DFT results

amorphous InGaZnO4 with 6.9 OH per nm², O atom (in C8H19N2OW; bonded to H and W; accepting an H bond from O) of the adsorbed product of the step O-W(NtBu)2(NMe2)* + H2O → O-W(NtBu)2(OH)* + HNMe2 (earlier: W(NtBu)2(NMe2)2 binds at O-H and loses NMe2 as HNMe2), coverage 0.86 per nm²; r2SCAN ΔSCF on r2SCAN+rVV10 geometries (remark: not checked against measurements; one small patch, and a learned potential made the glass; the surface is metastable, as it has a lower form; the product may have lower forms); O 1s XPS peak shift in binding energy, referenced to O with 2 bonded H neighbours in H2O vapour: -3.33 eV; ΔBE_initial(O 1s) vs. O bonded to 2 H in H2O(g): 0.13 eV; final-state contribution to the O 1s core-level shift relative to O bonded to 2 H in gas-phase H2O: -3.46 eV
amorphous InGa3Zn2O8 with an amorphous Al2O3 overlayer, O atom (bonded to 3 Al at 1.77 to 1.87 Å; 2.4 Å from the defect's centre; 5.3 Å into the amorphous Al2O3 from the other interface) at an O vacancy (charge 0; 5.2 Å into the amorphous Al2O3 from the interface) in a stack; r2SCAN ΔSCF on HSE06 geometries (remark: atoms' shifts narrowly missed their lab check; one small model of the interface); O 1s core-level shift with respect to the mean binding energy in the interior of a-Al2O3 without the defect: -0.09 eV